crystal; symmetry; method; result
HfMgY2; P4/mmm; r²SCAN; "Im ε_inter at ħω = 0.5 eV 74; Im ε_inter at ħω = 0.75 eV 46; Im ε_inter at ħω = 1 eV 42; Im ε_inter at ħω = 1.25 eV 33; Im ε_inter at ħω = 1.5 eV 21; Im ε_inter at ħω = 2 eV 19"
Sn3Rh2Y3; Cmcm; r²SCAN; "Im ε_inter at ħω = 0.5 eV 50; Im ε_inter at ħω = 0.75 eV 32; Im ε_inter at ħω = 1 eV 24; Im ε_inter at ħω = 1.25 eV 24; Im ε_inter at ħω = 1.5 eV 18; Im ε_inter at ħω = 2 eV 13"
CrW2V; P4/mmm; r²SCAN; "Im ε_inter at ħω = 3 eV 24; Im ε_inter at ħω = 5 eV 24"
Ba2RhTiO6; Fm-3m; r²SCAN; "Im ε_inter at ħω = 0.5 eV 0.92; Im ε_inter at ħω = 0.75 eV 0.17; Im ε_inter at ħω = 1 eV 0.06; Im ε_inter at ħω = 1.25 eV 0.14; Im ε_inter at ħω = 1.5 eV 0.52; Im ε_inter at ħω = 2 eV 2.5"